Calculated properties

We ran r2SCAN+rVV10 on a gain peak (mostly the C-H stretch of CH3 bonded to N) in the infrared difference spectrum (after less before, reacting groups only, field normal to the surface, 20 cm-1 line width) of the step La-O-H* + Hf(NMe2)4 → La-O-Hf(NMe2)3* + HNMe2 (earlier: LaCp3 binds at O-H and loses Cp as CpH, then H2O replaces the grafted group's Cp with OH, releasing CpH (twice)) on α-cristobalite SiO2(101) with 4.9 single silanols per nm² (1.6 nm² cell) (remark: such values missed their lab check in r2SCAN+rVV10; other bonds also changed, which the equation doesn't show; the product may have lower forms) and found that its wave number (harmonic) is 2959 cm^-1.